Computed values

Compound; Space group; Theory; Cell volume per atom [A^3/atom]
ScTa₂B₆; R3̄m; DFT (PBE); 9.3